Simulation summary

crystal & symmetry & system & method & remark & substitution energy [eV] \\
\hline
Sn3GeSi2 & Cm, No. 8 & arsenic at the tin position (As(Sn)) (site 2 of 6), 1 in 18 & DFT-r2SCAN & doubtful: the k-mesh, or the interpolation on it, may be too coarse & 0.47 \\
EuLaI4 & C2/c, No. 15 & hafnium at the europium position (Hf(Eu)), 1 in 4 & PET-OMat-S (machine-learned potential) & - & 4.35 \\
zirconium disilicide (ZrSi2) & C2/c, No. 15 & zinc at the silicon position (Zn(Si)) (next to 2 Si and 6 Zr), 1 in 20 & MACE-MPA-0 (machine-learned potential) & - & 0.64 \\
chalcopyrite copper gallium sulfide & - & aluminum at the copper position (Al(Cu)), 1 in 10 & PBEsol+D3(BJ) & doubtful: it includes the strain energy of another functional's geometry & 1.75 \\
MgCo2P2 & I4/mmm, No. 139 & palladium at the cobalt position (Pd(Co)), 1 in 10 & PET-OMat-S (machine-learned potential) & - & 0.73 \\
PtAgCuAl9 & P4mm, No. 99 & zinc at the aluminum position (Zn(Al)) (site 9 of 9), 1 in 36 & r²SCAN+rVV10 & - & 0.03 \\
KLaSiS4 & P21, No. 4 & lead at the potassium position (Pb(K)), 1 in 4 & DFT-HSE06 & doubtful: it includes the strain energy of another functional's geometry & 3.35 \\
NbPt12Al3 & P4/mmm & In substituting for Al (site 2 of 2), 1 in 6 & DFT-PBEsol & - & 1.33 \\
Sc7Te & Cmcm, No. 63 & phosphorus at the tellurium position (P(Te)), 1 in 4 & DFT-r2SCAN & - & -0.52 \\
La5Ru2 & P-1, No. 2 & gold at the ruthenium position (Au(Ru)), 1 in 8 & DFT-PBEsol & - & -0.87 \\
MgY2Rh4P3 & C222, No. 21 & arsenic at the phosphorus position (As(P)) (8-fold site), 1 in 9 & SevenNet-l3i5 (machine-learned potential) & - & 0.01 \\
gamma-yttrium disilicate & - & gallium at the silicon position (Ga(Si)), 1 in 8 & PET-OMat-S (machine-learned potential) & - & 4.53 \\
RhSn2 & I4/mcm, No. 140 & niobium at the rhodium position (Nb(Rh)), 1 in 8 & AM05 & - & 1.32 \\
Co2Al2Si & P-3m1, No. 164 & indium at the aluminum position (In(Al)), 1 in 12 & DFT-HSE06 & - & 1.36 \\
Mn2AuS4 & Fd-3m, No. 227 & copper at the gold position (Cu(Au)), 1 in 4 & PET-OMat-S (machine-learned potential) & - & -0.80 \\
Li2AgTlCl6 & R3 & Sn substituting for Tl, 1 in 4 & OFR2 & doubtful: it includes the strain energy of another functional's geometry & -0.57 \\
Hf3TiO8 & P-43m & N substituting for O (3-fold site), 1 in 16 & DFT-PBEsol & - & 5.37 \\
Fr2Ga3 & Fmmm, No. 69 & tin at the gallium position (Sn(Ga)) (5-fold site), 1 in 18 & DFT-HSE06 & doubtful: it includes the strain energy of another functional's geometry & 0.38 \\
Zr3GeO8 & I-42m & Pd substituting for Ge, 1 in 4 & DFT-PBEsol & - & 6.06 \\
LuRhSn & P31m, No. 157 & platinum at the rhodium position (Pt(Rh)) (next to 6 Lu and 3 Sn), 1 in 9 & r²SCAN+SOC & doubtful: it includes the strain energy of another functional's geometry & -0.84 \\
Mn3Sn & P63/mmc, No. 194 & lutetium at the manganese position (Lu(Mn)), 1 in 18 & PET-OMat-S (machine-learned potential) & - & 0.50 \\
RbZnInAs2 & C2/m & Cd substituting for Zn, 1 in 6 & r²SCAN+D4 & - & 0.20 \\
Sr5Se4Te & I4/m & As substituting for Se, 1 in 16 & r²SCAN+D4 & - & 3.11 \\
tetragonal lead titanate & - & germanium at the lead position (Ge(Pb)), 1 in 8 & DFT-PBEsol & - & 0.48 \\
Cu3GaAl2Se6 & C2, No. 5 & arsenic at the selenium position (As(Se)) (site 4 of 6), 1 in 12 & DFT-r2SCAN & - & 1.35 \\
YAu2Al4Si & P4/nmm & Cu substituting for Au (5-fold site), 1 in 8 & r²SCAN-L & doubtful: it includes the strain energy of another functional's geometry & 0.52 \\
Ru5Pt4 & I4/mmm, No. 139 & gold at the platinum position (Au(Pt)), 1 in 12 & r²SCAN+rVV10 & doubtful: it includes the strain energy of another functional's geometry & 1.02 \\
TiSi2C3 & Cm & Bi substituting for Si (site 1 of 4), 1 in 16 & DFT-PBEsol & - & 4.47 \\
barium cyanamide (BaCN2) & R-3c, No. 167 & calcium at the barium position (Ca(Ba)), 1 in 12 & BEEF-vdW & doubtful: it includes the strain energy of another functional's geometry & 0.05 \\
Zr2TiCN2 & P3m1 & Ta substituting for Zr (next to 3 C and 3 N), 1 in 8 & TM & doubtful: it includes the strain energy of another functional's geometry & 1.01 \\
Na2PdO3 & C2/m, No. 12 & lithium at the sodium position (Li(Na)) (site 2 of 3), 1 in 12 & DFT-r2SCAN & - & -0.83 \\
TaNbMoRh & F-43m, No. 216 & gold at the rhodium position (Au(Rh)), 1 in 8 & DFT-PBEsol & - & 1.25 \\